According to LDA, a neutral Se vacancy defect (Vac_Se) in 2H-WSe2 (space group P6_3/mmc, #194) (24-atom simulation cell, Se-rich chemical potentials) (remark: doubtful: it includes the strain energy of another functional's geometry) has a formation enthalpy of 3.28 eV.
According to PBE+D3, a neutral O vacancy defect (Vac_O) in normal spinel Zn2SnO4 (pure-element reservoirs, 28-atom supercell) (remark: doubtful: it includes the strain energy of another functional's geometry) has a formation enthalpy of 2.52 eV.
According to MACE-MPA-0 (machine-learned potential), a neutral Mo antisite on the S site (Mo_S) in MoVS2Se2 (space group P-6m2, #187) (pure-element reservoirs, 24-atom supercell) (remark: doubtful: it includes the strain energy of another functional's geometry) has a formation enthalpy of 4.54 eV.
At the rSCAN level, a neutral H vacancy defect (Vac_H) in H2MnO2 (space group C2/m, #12) (pure-element reservoirs, 30-atom supercell) (remark: doubtful: it includes the strain energy of another functional's geometry) shows a formation enthalpy of 0.78 eV.
At the r²SCAN level, a neutral Cu interstitial defect (Cu_i) in SiGe5N8 (space group Pm, #6) (pure-element reservoirs, 28-atom supercell) shows a formation enthalpy of 3.73 eV.
At the LDA level, a neutral Se antisite on the S site (Se_S) (site 5 of 7) in W4S7Se (space group Pm, #6) (pure-element reservoirs, 24-atom supercell) (remark: doubtful: it includes the strain energy of another functional's geometry) shows a formation enthalpy of 0.67 eV.
At the PET-OMat-S (machine-learned potential) level, a neutral Cd vacancy defect (Vac_Cd) (site 1 of 2) in CdZnSe2 (space group P3m1, #156) (pure-element reservoirs, 32-atom supercell) shows a formation enthalpy of 2.68 eV.
At the PBEsol level, a neutral P vacancy defect (Vac_P) in zinc-blende InP (32-atom simulation cell, P-rich chemical potentials) shows a formation enthalpy of 2.68 eV.